* hexagonal cadmium bromide (space group P6_3mc): an independent-particle absorption spectrum (r²SCAN+rVV10, shifted to HSE06's gap) 589 nm birefringence 0.031, refractive index at a wavelength of 589 nm 2.05, calculated optical absorption edge minus bandgap 0.19 eV [measured: CdBr2 (R-3m): refractive index = 2.027 (at 589 nm, middle principal value)]
* orthorhombic GaTeCl (space group Pnnm), gap: own, wavelength: 589, thickness: 500: r²SCAN+rVV10 589 nm birefringence 0.486
* CsCdScSe3 (space group Cmcm): an independent-particle absorption spectrum (r²SCAN, shifted to HSE06's gap) 589 nm birefringence 0.272, refractive index at a wavelength of 589 nm 2.56, calculated optical absorption edge minus bandgap 0.07 eV
* Rb2TeI2Cl4 (space group I4/mmm): an independent-particle absorption spectrum (r²SCAN+rVV10, shifted to HSE06's gap) 589 nm birefringence 0.779, refractive index at a wavelength of 589 nm 2.47, calculated optical absorption edge minus bandgap 0.55 eV